{"compound": "V_OH defect (one H inside an O vacancy) in a-In-Hf-Zn-O with In:Hf:Zn = 3:1:2", "system": "mean of the values at the individual sites", "method": "HSE06 (relaxed in HSE06)", "remark": "a learned potential made the glass; not checked against measurements", "ΔE per H for filling the vacancy from H₂(g), q = 0 (empty) → +1 (filled), E_F = E_CBM (negative = favorable) [eV]": -0.29, "ΔE per H for filling the vacancy from H₂(g), q = +2 (empty) → +1 (filled), E_F = E_CBM (negative = favorable) [eV]": -0.47}
{"compound": "an O vacancy holding one H in amorphous In-Si oxide (In:Si = 14:1)", "system": "mean over sites", "method": "HSE06", "remark": "a learned potential made the glass; not checked against measurements", "ΔE per H for filling the vacancy from H₂(g), q = +2 (empty) → +1 (filled), E_F = E_CBM (negative = favorable) [eV]": 0.15}
{"compound": "single H substituting for one O in amorphous In–Y oxide of composition In:Y = 5:1", "system": "mean of the values at the individual sites", "method": "HISS", "remark": "a learned potential made the glass; not checked against measurements", "ΔE per H for filling the vacancy from H₂(g), q = 0 (empty) → +1 (filled), E_F = E_CBM (negative = favorable) [eV]": -0.26, "ΔE per H for filling the vacancy from H₂(g), q = +2 (empty) → +1 (filled), E_F = E_CBM (negative = favorable) [eV]": -0.52}